Simulation summary

Compound & Space group & System & Method & Remark & Result \\
\hline
F1 N2 Rb2 & C2/m & - & AM05 & - & density of states within about 0.2 eV of the Fermi energy 0.511 states/eV per atom \\
B2 Mo$_{0.5}$W$_{0.5}$ & - & - & HSE06 & - & density of states within about 0.2 eV of the Fermi energy 0.422 states/eV per atom; Fermi velocity averaged over the Fermi surface 6.601 10⁵ m/s \\
B1 Pt6 Y2 & Fm$\bar{3}$m & - & SCAN & - & density of states within about 0.2 eV of the Fermi energy 0.618 states/eV per atom \\
Hf1 S6 V1 Zr1 & P312 & - & vdW-DF-C09 & - & density of states within about 0.2 eV of the Fermi energy 0.487 states/eV per atom; DOS spin polarization near E$_F$ 93.63 %; maximum local spin moment 1.058 Bohr magnetons \\
Au2 Pb3 & P6$_3$/mmc & +1% biaxial strain in the (0001) plane & MS-PBEl & - & density of states within about 0.2 eV of the Fermi energy 0.502 states/eV per atom \\
B4 In1 P4 Sb1 & Imm2 & - & PBEsol & - & density of states within about 0.2 eV of the Fermi energy 0.108 states/eV per atom \\
Co3 Ge1 Pd1 Si3 & R3 & at 20 GPa & WC & - & density of states within about 0.2 eV of the Fermi energy 0.409 states/eV per atom \\
Ga1 Hf6 In1 N1 & P3m1 & - & WC & - & density of states within about 0.2 eV of the Fermi energy 0.961 states/eV per atom \\
Mo2 Se3 Te3 Ti1 & P3m1 & - & rev-vdW-DF2 & - & density of states within about 0.2 eV of the Fermi energy 0.566 states/eV per atom \\
ScTi2N3 & P-3m1 & on the lattice of ScHf2N3 & rMS-RPBEl & - & density of states within about 0.2 eV of the Fermi energy 0.371 states/eV per atom \\
N1 Sn1 Ti2 & P6$_3$/mmc & +2% biaxial strain in the (0001) plane & r2SCAN & - & density of states within about 0.2 eV of the Fermi energy 0.693 states/eV per atom; strain energy E$_s$ 8.174 meV/atom; half-trace of the in-plane stress tensor (compression negative) 5.007 GPa \\
WMo2Te6 & C2/m & +2.4% biaxial strain in the (001) plane & HISS & doubtful: the average over energy may be far from the value at the Fermi level itself, and can even change the other way & density of states within about 0.2 eV of the Fermi energy 0.395 states/eV per atom \\
Co1 Si2 Ta5 & P$\bar{4}$m2 & - & M06-SX & - & density of states within about 0.2 eV of the Fermi energy 0.333 states/eV per atom \\
Sc3Ga & Pm-3m & - & vdW-DF-cx & - & density of states within about 0.2 eV of the Fermi energy 1.572 states/eV per atom; Fermi velocity averaged over the Fermi surface 1.999 10⁵ m/s; shear modulus (VRH average) 39.76 GPa; VRH-averaged elastic modulus E 99.57 GPa; C$_{11}$ 107.4 GPa; C$_{12}$ 46.73 GPa \\
Se4 Ti3 & C2/m & - & r2SCAN-L & - & density of states within about 0.2 eV of the Fermi energy 0.711 states/eV per atom; DOS spin polarization near E$_F$ 23.79 % \\
Cr1 Ni4 & I4/m & - & rMS-RPBEl & - & density of states within about 0.2 eV of the Fermi energy 1.209 states/eV per atom \\